DFT results

Formula	Space group	System	Method	Cell volume per atom [Å³ per atom]
ordered In0.125Ga0.875P0.125As0.875	#8	-	MACE-MPA-0 (machine-learned potential)	24.1
calcium zinc oxide (Ca5ZnO6)	#187	(0001)-plane biaxial strain: +1.5%	rigid-ion Morse (force field)	16.4
scandium zinc silicide (Sc2ZnSi)	#123	pressurized to 4.5 GPa	PBEsol	16.8
CsHgAs3O6	R3	+2% biaxial strain in the (0001) plane	PBEsol	20.6